First-principles data

compound; space group; method; r2SCAN BTE mean free path Λ_50 at 50% thermal conductivity accumulation at 300 K [nm]; r2SCAN BTE 4ph share of heat-carrying phonon scattering at T = 300 K [%]
strontium iron oxide SrFeO4; I4_1/a; r²SCAN; 5.8; 15.4